Calculated properties

InYSe₃ in P3m1 | DFT-LDA | theoretical bandgap energy 0.48 eV
CoBaF₆ in R3̄m, (112̄0)-oriented surface, 10.9 Å film | MS0 (remark: doubtful: it includes the strain energy of another functional's geometry) | surface energy 0.10 J m-2
LaSr₂Te₃, (112̄0)-oriented film, about 9 Å thick ({110} on the underlying cubic axes), with Ca for the outermost Sr | HISS+SOC | theoretical bandgap energy 0.00 eV
GaAg₂CaS₄ in I4̄2m, (100)-oriented surface, 10.2 Å film | GGA-PBEsol | electron work function 6.14 eV